Computed values

## Ba2GeSe2TeS (Pm)
RPBE results
remark: doubtful: it includes the strain energy of another functional's geometry
E_form: -1.25 eV per atom

## In4Ga2Al2Sb3As5 (Amm2)
DFT-PBEsol results
E_form: -0.18 eV per atom

## AlLiF4 (P-43m)
vdW-DF-cx results
E_form: -3.30 eV per atom

## CsRbPdBrCl5 (Imm2)
PET-OMAD-S+D3(BJ) (machine-learned potential) results
E_form: -1.34 eV per atom

## Ta2NbCN2 (Amm2)
PW91 results
remark: doubtful: it includes the strain energy of another functional's geometry
E_form: -0.94 eV per atom

## Nb3Al8 (C2/m)
r²SCAN+rVV10 results
remark: doubtful: it includes the strain energy of another functional's geometry
E_form: -0.39 eV per atom

## VAlC2 (P63mc)
MACE-MPA-0 (machine-learned potential) results
E_form: 0.03 eV per atom

## In4As3Sb (P-43m)
LAK results
E_form: -0.40 eV per atom

## NaLi3Sb2Nb2O12 (R3)
DFT-PBE results
E_form: -2.05 eV per atom

## Ni4GeSi3 (Pm)
DFT-PBEsol results
remark: doubtful: it includes the strain energy of another functional's geometry
E_form: -0.50 eV per atom

## Zr3HfO8 (Immm)
AM05 results
remark: doubtful: it includes the strain energy of another functional's geometry
E_form: -3.44 eV per atom

## BN (P-6m2)
PW91 results
remark: doubtful: it includes the strain energy of another functional's geometry
E_form: -1.28 eV per atom
experiment: BN (hexagonal, P63/mmc): formation enthalpy -60.2 kcal/mol, or -1.31 eV/atom (298 K, fluorine combustion calorimetry)

## EuGe2-type CaSi2 (P-3m1)
MACE-MPA-0 (machine-learned potential) results
E_form: -0.38 eV per atom
experiment: CaSi2 (R-3m): formation enthalpy -151 kJ/mol

## MoSnSSe3 (Cm)
DFT (LDA) results
remark: doubtful: it includes the strain energy of another functional's geometry
E_form: -0.29 eV per atom

## ZrHf2SSe5 (Cm)
r²SCAN+D3(BJ) results
E_form: -1.62 eV per atom

## AlCl3 (C2/m), nanosheet, 1 layer
PBE+D4 results
remark: doubtful: it includes the strain energy of another functional's geometry
E_form: -1.65 eV per atom